gas-phase exchange BH(CH3)2 + BH3 = 2 BH2CH3 by collision-limit rate theory on ωB97M-V//ωB97X-D3(BJ) (remark: not checked against measurements; no saddle was found, and the real rate may be far lower; the pair may be trapped as a complex) -> upper limit to log10 of the reaction efficiency k/k_coll at 100 °C (high-pressure limit) -0.1, upper limit to log10 of the reaction efficiency k/k_coll at 200 °C (high-pressure limit) -0.1, upper limit to log10 of the reaction efficiency k/k_coll at 300 °C (high-pressure limit) -0.1, upper limit to log10 of the reaction efficiency k/k_coll at 400 °C (high-pressure limit) -0.1